Calculated properties

crystal, space group, theory, result
CrB-type manganese monoboride, -, DFT (r2SCAN), compression modulus 254 GPa
Hg3 In2 Se6, R3, HSE06 with spin-orbit coupling, n-side electron DOS mass 0.13 m0; calculated offset of the lowest direct gap above the band gap 0.01 eV
Li2Cu7Ga3, I4/mmm, DFT (r2SCAN), shear modulus G 42 GPa; Young's modulus 111 GPa
Os1 Pb1 Sc2, P4/mmm, DFT (r2SCAN), compression modulus 87 GPa